Calculated properties

Calculations on a F_i center in Al4Sb3As (P-43m) (ordered alloy) with HSE06 (remark: a lower state may be missing; a further charge may be stable; this method missed its lab check) yield a highest stable charge state of 1 e and a lowest stable charge state of -1 e.
Calculations on a Cd_Ge center in cristobalite-like GeSe2 (I-42d) with r2SCAN+rVV10 yield a number of unpaired electrons (q = 0) of 0.0, a number of unpaired electrons (q = -1) of 1 and a number of unpaired electrons (q = -2) of 0.0.
With HISS + transition-state theory with a kT/h prefactor, we obtain for a vacant N site near the interface of SiO2 on both polar faces of Al0.25Ga0.75N (5.9 Å into the Al0.25Ga0.75N from interface 2, the N face, (000-1), of Al0.25Ga0.75N against SiO2, total charge +1, reaction: the N vacancy + H2 → 2 H on its cations) (remark: one path at one site in one model; the H2 is bound to the site; not checked against measurements) a log10(k_rev/s⁻¹) with zero-point energy correction at 125 °C of -18.6 and a log10(k_rev/s⁻¹) with zero-point energy correction at 400 °C of -5.5.
With PBE0-D3(BJ)/SMD//B3LYP-D4, we obtain for the aqueous cleavage of the Si-Si bond of Si(NH2)3-SiH3 (a cluster model of silicon-rich nitride) by water (in neat water with 3 additional explicit waters, associative route) (remark: this method missed its lab check) a Δ‡G at 25 °C (greatest increase from the reactants or any preceding local minimum) of 70.2 kJ mol⁻¹ and a log10 of the pseudo-first-order Eyring rate constant per bond in s⁻¹ at 25 °C in pure water of 0.5.
Calculations on the band of the antisymmetric C-H stretch of CH3 bonded to N (the higher in wavenumber of 2 such; 3 modes per cell) at the reacting site after the step Ge-H* + Hf(NMe2)4 → Ge-Hf(NMe2)3* + HNMe2 on H-terminated Ge(100)-(2×1) (one H per dimer atom) (1.3 nm² per periodic cell) with PBEsol (remark: not checked against measurements; the product may have lower forms) yield an integrated IR absorption intensity per cell, polarised along the surface normal of 3.2 km/mol.
Calculations on the TiN/Al0.67Sc0.33N/TiN stack in short circuit ((0001)-oriented wurtzite film, Ti-terminated (111) electrodes) (film 8 cation planes thick, ordered alloy, zigzag chains of the rarer cation, NaCl-structure TiN coherently strained to the film, abrupt single-domain model, W-substituted first metal plane of the top electrode, P away from the top interface) with LDA on r2SCAN+rVV10 geometries (remark: not checked against measurements; the electrode is strained by up to 5.6%; an electrode reconstructed) yield an n-type barrier-height shift at the top interface compared with the unmodified one of -0.02 eV.
Calculations on W on Hf's site next to a vacancy of Hf in monoclinic HfO2 (P21/c) (net spin 0 μB at charge -2 and 1 μB at charge -3) with HSE06 (remark: such values missed their lab check) yield a ΔE_rel at q = -2, initial geometry q = -3 of 0.99 eV, a Huang-Rhys parameter for charge state -2, from the relaxed geometry of charge state -3 of 21, an effective phonon frequency ħΩ for charge state -2 in the -2/-3 configuration coordinate diagram of 41 meV, a ΔE_rel at q = -3, initial geometry q = -2 of 0.95 eV, a Huang-Rhys parameter for charge state -3, from the relaxed geometry of charge state -2 of 20 and an effective phonon frequency ħΩ for charge state -3 in the -2/-3 configuration coordinate diagram of 41 meV.
With r²SCAN, we obtain for tetragonal (P42/nmc) ZrO2 with Sc on 12.5% of the cation sites and compensating vacancies on 3.12% of the O sites (clamped to the polar phase's (111) plane at 0% biaxial strain, in its own lowest orientation, one quasi-random Zr28Sc4O62 cell) (remark: the same calculation in r2SCAN+rVV10 missed its lab check) a tr(ε^S)/3 (static, relative) of 44.6, a static ε^S_33 in the film frame, fourfold axis at ~55° to the film normal of 40.3, a lowest principal static dielectric constant at constant strain of 21.0, an intermediate principal clamped static permittivity ε^S of 53.2 and a largest eigenvalue of the static dielectric tensor at fixed strain of 59.6.
Calculations on HF2⁻-induced cleavage of the Si-C bond of SiF3-CH2Cl in water (cluster model of an as-deposited or plasma-treated low-k film) (microsolvated by 3 extra waters, 1 mol/L etchant, associative route) with DLPNO-CCSD(T)/CBS//B3LYP-D4 plus ωB97M-V/SMD solvation (remark: this method missed its lab check; the change with temperature is unreliable) yield a log₁₀(k_TST/s⁻¹) per bond (80 °C, [etchant] = 1 M) of -1.1.
Calculations on a surface Ir atom (bonded to 9 Ir, and to Cl of the adsorbate; 1.2 Å below the adsorbate-free surface's top heavy atom; one of 3 alike) beside reacted SnCl4 (split into ClSn (on Ir) and 3 × Cl (on Ir)) on Ir(111), with a quarter layer of O in fcc hollows (2×2) (coverage 0.98 per nm²) with r2SCAN+rVV10 (remark: other products may be lower) yield a smallest bond length d(Ir–Ir) of 2.71 angstrom, a largest bonded Ir–Ir distance of 2.73 angstrom and an Ir–Cl bond length to the adsorbate of 2.37 angstrom.
Calculations on the band of the bend of SiH bonded to two Cl and Si (the higher in wavenumber of 2 such; one mode per cell) at the reacting site after the step SiHCl3(g) → SiHCl2* + Cl* (at the two atoms of one dimer (bare Si and bare Si)) on otherwise Cl-covered Si(001)-2×1 (2.4 nm² cell) with r2SCAN+rVV10 (remark: the product may have lower forms) yield a harmonic frequency of 795 cm-1.
Calculations on the band of the rock of NH2 bonded to Si (mixed with the antisymmetric Si-N stretch of NH bonded to two Si; 3 modes per cell) at the reacting site before the step N-H* + Hf(OMe)4 → N-Hf(OMe)3* + MeOH on β-Si3N4(0001) (NH2: 6.0 nm⁻², NH: 6.0 nm⁻²) (1.5 nm² per periodic cell) with rev-vdW-DF2 (remark: such values missed their lab check in r2SCAN+rVV10; less sure, as it couples to atoms that were held) yield an intensity-weighted average harmonic wavenumber of 876 cm-1.
Calculations on Hf0.75Zr0.25O2:Ba (6.25 cat%) in the monoclinic P21/c phase with compensating V_O on 3.12% of sites (relaxed lattice parameters and positions (zero stress), one Hf23Zr7Ba2O62 SQS, no configurational averaging) with PBEsol (remark: not checked against measurements) yield a smallest pseudocubic lattice constant of 5.093 angstrom, an intermediate axis length of the pseudocubic unit cell of 5.245 angstrom and a long-axis lattice parameter of the pseudocubic cell of 5.287 angstrom.
With binary-encounter-Bethe (BEB) theory on G0W0 levels//ωB97X-D3(BJ), we obtain for gaseous c-C4HF7 (name: heptafluorocyclobutane) (remark: this method missed its lab check) a total electron-impact ionization cross section at the peak of 14.2 Å².
Calculations on outward diffusion of B at the Ni/Si-terminated NiSi(010) surface (axes b < a < c, 1.7 B atoms/nm², from its most stable site up to 2.15 Å deep to that on the surface) with r2SCAN+rVV10 + harmonic transition-state theory on rescaled rev-vdW-DF2 geometries and vibrations (remark: not checked against measurements; a host atom moved far off its site; metastable, as a structure with a displaced host atom lies over 1 eV lower) yield a log₁₀ rate constant (s⁻¹) at 200 °C of 8.5, a log₁₀ rate constant (s⁻¹) at 300 °C of 9.4 and a log₁₀ rate constant (s⁻¹) at 400 °C of 9.9.
Calculations on outward C diffusion at the mixed Si/Ti-terminated (131) surface of C54-TiSi2 (axes chosen so that a < b < c, 1.4 carbon atoms per square nanometre, from its most stable site down to 2.15 Å below to its most stable site on the surface) with rev-vdW-DF2 + harmonic transition-state theory (remark: not checked against measurements; a host atom moved far off its site; a lower minimum on the inner side makes the barrier from there higher; the highest saddle may be that of a move along the surface; rough, as the saddle is mainly a motion of other atoms; the saddle leads to a state with a displaced host atom) yield a log₁₀ rate constant (s⁻¹) at 200 °C of 8.7, a log₁₀ rate constant (s⁻¹) at 300 °C of 9.4 and a log₁₀ rate constant (s⁻¹) at 400 °C of 9.9.